Task: estimate the HISS result for a regular Si-N bond near the interface of nitrided SiO2 on Si0.75Ge0.25(110) strained to Si (0.2 Å into the amorphous SiO2 from interface 1, total charge 0, reaction: Si-N + H2 → Si-H + H-N) (remark: one path at one site in one model; may include a change elsewhere in the stack; not checked against measurements).
Answer: forward barrier 1.19 eV, reverse barrier 2.10 eV and reaction energy (final less initial state) -0.91 eV

Q: What does RPBE give for a regular bond between Si and O near the interface of monoclinic HfO2(001) on non-crystalline SiO2 (0.6 Å into the amorphous SiO2 from interface 1, total charge 0, reaction: Si-O + a free H atom → Si• + H-O) (remark: one path at one site in one model; the bonds that change differ from those named; not checked against measurements)?
A: The forward barrier is 0.68 eV, the reverse barrier is 0.84 eV and the reaction energy (final less initial state) is -0.15 eV.

Q: What does HSE06 hybrid DFT give for an O vacancy near the amorphous SiO2/β-Ga2O3(-201) interface (1.2 Å into the β-Ga2O3 from interface 2, total charge +1, reaction: H in the O vacancy → the vacancy + H on a nearby anion) (remark: one path at one site in one model; not checked against measurements)?
A: The forward barrier is 2.09 eV, the reverse barrier is 0.58 eV and the reaction energy (final less initial state) is 1.51 eV.

Task: estimate the RPBE result for an ordinary bond between two C atoms close to where SiO2 meets the polar faces of 4H-SiC (interface model 4) (1.1 Å into the 4H-SiC from interface 1, the Si face, (0001), of 4H-SiC against SiO2, total charge 0, reaction: C-C + H2O → C-OH + H-C) (remark: one path at one site in one model; not checked against measurements).
Answer: forward barrier 3.24 eV, reverse barrier 1.87 eV and reaction energy (final less initial state) 1.37 eV

Q: What does HSE06 hybrid DFT give for a Ga dangling bond (backed by three As) near the interface of Al2O3 on In0.5Ga0.5As(110) (1.2 Å into the In0.5Ga0.5As from interface 1, the upper (110) face of In0.5Ga0.5As against Al2O3, total charge 0, reaction: Ga-H + H2O → Ga-OH + H2) (remark: one path at one site in one model; not checked against measurements)?
A: The forward barrier is 0.88 eV.

Task: estimate the r²SCAN+rVV10 result for a Ga dangling bond back-bonded to three N atoms near the Al2O3/Al0.25Ga0.75N(0001) interface (0.9 Å into the Al0.25Ga0.75N from interface 1, the Ga face, (0001), of Al0.25Ga0.75N against Al2O3, total charge 0, reaction: among the atoms of Ga-F + H2O, a step that breaks Ga-F, O-Al, Al-F and O-H and forms O-H, Al-O and Al-F) (remark: one path at one site in one model; a more direct path may be much lower; the reactants have a lower arrangement; not checked against measurements).
Answer: forward barrier 0.87 eV

Task: estimate the r²SCAN+rVV10 result for a regular Si-O bond near the interface of SiO2 on Si(001) (0.5 Å into the Si from interface 1, total charge 0, reaction: Si-O + H2 → Si-H + H-O) (remark: one path at one site in one model; not checked against measurements).
Answer: forward barrier 2.09 eV, reverse barrier 1.10 eV and reaction energy (final less initial state) 0.99 eV

Q: What does HISS give for missing O atom near the interface of amorphous Y2O3 with amorphous SiO2 (1.3 Å into the amorphous Y2O3 from interface 1, total charge 0, reaction: among the atoms of the O vacancy + H2, a step that breaks Y-O, Y-H, Y-O and Y-H and forms Y-H, Y-O, Y-H and Y-H) (remark: one path at one site in one model; a more direct path may be much lower; an end point may not be fully relaxed; more than one step, with one saddle converged; not checked against measurements)?
A: The forward barrier is 1.53 eV.

Q: What does HISS give for Ge dangling bond back-bonded to two Ge and one O near the GeO2/Ge(001) interface (0.9 Å into the Ge from interface 1, total charge 0, reaction: Ge• + HF → Ge-F + H) (remark: one path at one site in one model; a route with other bond changes is lower; the path isn't fully converged; more than one step, with one saddle converged; not checked against measurements)?
A: The forward barrier is 1.79 eV.

Q: What does HISS give for a Si dangling bond (backed by two Si and one Ge, a centre of the Pb family) near the interface of SiO2 on fully strained Si0.5Ge0.5(001) (a_∥ = a_Si) (0.9 Å into the Si0.5Ge0.5 from interface 1, total charge -1, reaction: Si-H + H in a bond of the channel → bare Si + H2) (remark: one path at one site in one model; the bonds that change differ from those named; the same calculation in HSE06 missed its lab check)?
A: The forward barrier is 1.11 eV.

Q: What does r²SCAN+rVV10 give for missing O atom near the interface of amorphous La2O3 with amorphous HfO2 (0.5 Å into the amorphous La2O3 from interface 1, total charge 0, reaction: the O vacancy + H2 → 2 H on its cations) (remark: one path at one site in one model; the start was held apart, and is no minimum; the H2 is bound to the site; a doubtful saddle; no saddle lies above both ends; not checked against measurements)?
A: The forward barrier is 0.00 eV.

Task: estimate the RPBE result for the oxygen monovacancy in the near-interface region of HfO2/SiO2 on (001) Si0.5Ge0.5 under Si-matched in-plane strain (0.3 Å into the Si0.5Ge0.5 from interface 1, the upper (001) face of Si0.5Ge0.5 against SiO2, total charge 0, reaction: Si-Si + H2O → Si-OH + H-Si) (remark: one path at one site in one model; not checked against measurements).
Answer: forward barrier 3.07 eV, reverse barrier 1.39 eV and reaction energy (final less initial state) 1.68 eV